tetragonal Mn3O4 (I4_1/a, tetragonal) by r²SCAN+U and HSE06 → electronic part of the relative permittivity (εel) 4.89, ε0 − ε∞ 6.42, refractive index 2.21, birefringence Δn 0.139, sub-bandgap reflectance 0.142, electronic polarizability volume 10.6 Å³ per formula unit; vs measured: Mn3O4 (hausmannite, I41/amd): size of the birefringence 0.31 (at 589 nm, uniaxial negative); Mn3O4 (tetragonal, I41/amd): refractive index 2.46 (293 K)
orthorhombic Ag3AsF8 (C222, orthorhombic) by HSE06 hybrid DFT → electronic part of the relative permittivity (εel) 2.35, refractive index 1.53, birefringence Δn 0.052, sub-bandgap reflectance 0.044, electronic polarizability volume 13.9 Å³ per formula unit
tetragonal Cd5S4Te (I-4m2, tetragonal) by r²SCAN and r²SCAN+rVV10 → electronic part of the relative permittivity (εel) 6.03, ε0 − ε∞ 3.53, refractive index 2.45, birefringence Δn 0.034, sub-bandgap reflectance 0.177, electronic polarizability volume 40.0 Å³ per formula unit
AgBiCr2O8 (I-4) by HSE06 hybrid DFT → electronic part of the relative permittivity (εel) 5.93, refractive index 2.43, birefringence Δn 0.145, sub-bandgap reflectance 0.174, electronic polarizability volume 22.2 Å³ per formula unit
tetragonal Ag3AlGa2Se6 (I-4, tetragonal) by HSE06 hybrid DFT → electronic part of the relative permittivity (εel) 6.56, refractive index 2.56, birefringence Δn 0.042, sub-bandgap reflectance 0.192, electronic polarizability volume 46.1 Å³ per formula unit
Na3Ca3AlP4 (P63mc) by r2SCAN meta-GGA → electronic part of the relative permittivity (εel) 6.35, ε0 − ε∞ 7.34, refractive index 2.52, birefringence Δn 0.093, sub-bandgap reflectance 0.186, electronic polarizability volume 39.0 Å³ per formula unit
trigonal O8SrV2Zr (P-3m1, trigonal) by r2SCAN meta-GGA (remark: has imaginary modes) → electronic part of the relative permittivity (εel) 3.75, refractive index 1.94, birefringence Δn 0.085, sub-bandgap reflectance 0.102, electronic polarizability volume 21.5 Å³ per formula unit, highest polar longitudinal optical phonon frequency 1010 1/cm
trigonal O6Sc2Te (P321, trigonal) by r2SCAN meta-GGA → electronic part of the relative permittivity (εel) 4.06, ε0 − ε∞ 10.5, refractive index 2.02, birefringence Δn 0.056, sub-bandgap reflectance 0.113, electronic polarizability volume 12.9 Å³ per formula unit